{"formula": "reaction Al(CH3CH(CH2)CH3)3I* → Al(CH3CH(CH2)CH3)2I* + CH3CH(CH2)CH3* on Al/Cu-terminated η2-CuAl(001) (axes b < c < a)", "xc": "harmonic transition-state theory on RPBE//rev-vdW-DF2", "remark": "no saddle was found on the path", "log10 of the forward rate constant in s⁻¹ at 200 °C": 11.1, "log10 of the forward rate constant in s⁻¹ at 300 °C": 11.7, "log10 of the forward rate constant in s⁻¹ at 400 °C": 12.1, "log10 of the reverse rate constant in s⁻¹ at 300 °C, per site at unit coverages": 6.4}
{"formula": "gaseous W(CO)5(PMe3)", "case": "name: pentacarbonyl(trimethylphosphine)tungsten", "xc": "ωB97M-V without VV10//ωB97X-D3(BJ)", "permanent electric dipole moment [D]": 5.42}
{"formula": "amorphous In-Zn oxide (In:Zn = 5:1)", "case": "In atom (bonded to 5 O at 2.07 to 2.45 Å), defect-free, quenched sample 3", "xc": "HSE06 on r2SCAN geometries", "remark": "such values missed their lab check, which had only other elements; a learned potential made the glass", "indium-115 quadrupolar coupling C_Q [MHz]": -232}
{"formula": "amorphous Ga-Zn mixed oxide with a molar Ga-to-Zn ratio of 5:1", "case": "O atom (neighbours Ga at 1.83 Å (which has 4 O), Ga at 1.85 Å (4 O), Zn at 2.04 Å (4 O)), defect-free, melt-quenched sample 2, broadened by 1 eV, energy scale aligned to the experimental peak of ZnO", "xc": "r2SCAN with a full core hole", "remark": "such values missed their lab check; a learned potential made the glass", "O K-edge onset energy (σ = 0.25 Mb) [eV]": 532.50, "centre of gravity of the oxygen K-edge X-ray absorption spectrum over 528–548 eV [eV]": 538.81, "oxygen K-edge absorption peak energy (1st of 2 peaks) [eV]": 535.2, "O K-edge NEXAFS peak energy (2nd peak out of 2) [eV]": 544.7}
{"formula": "gaseous MgCp(CF3)⁺", "case": "doublet, cation of: (cyclopentadienyl)(trifluoromethyl)magnesium", "xc": "ωB97X-D3(BJ)", "minimum Mg–C distance between central atom and ligand [angstrom]": 2.112, "center-to-ligand d_max(Mg–C) [angstrom]": 2.467, "∠C–Mg–Cp [degrees]": 176}
{"formula": "bare AlN(10-10)", "case": "ordered monolayer of the carboxylic acid C7H5F9O2 (R-COOH → RCOO* + H*, R = 1H,1H,2H,2H-perfluorohexyl, H* on a surface anion), 3.24 molecules per nm², 1 per cell", "xc": "BEEF-vdW on rev-vdW-DF2 geometries", "remark": "not checked against measurements", "per-molecule reaction energy ΔEr (from the uncoated surface and gaseous reactant, ΔEr < 0 favorable) [eV]": -4.90}
{"formula": "hexagonal GaN", "case": "Li-for-Ga substitution adjacent to a Be interstitial, charge +1, spin 1/2, about Cs symmetry, nucleus: N with 1 Li at 1.93 Å and 3 Ga at 1.95 to 2.03 Å, with the most spin", "xc": "PBEsol on HSE06 geometries", "a_iso(¹⁴N) [MHz]": 11.7, "nitrogen-14 anisotropic hyperfine parameter (A∥ − a)/2 [MHz]": 19.6, "¹⁴N NQCC [MHz]": 1.39, "Voronoi atomic spin population ρ [electrons]": 0.422}
{"formula": "hydroxylated m-HfO₂(1̄11) (2.3 terminal OH, 2.3 bridging OH and 2.3 H₂O nm⁻²)", "case": "reaction O-H* + BCl3 → O-BCl2* + HCl (first ligand exchange), 1.31 nm² supercell", "xc": "RPBE//r2SCAN+rVV10", "remark": "not checked against measurements", "E_rxn at the preferred site among those considered (non-interacting reactants to non-interacting products) [eV]": -0.58}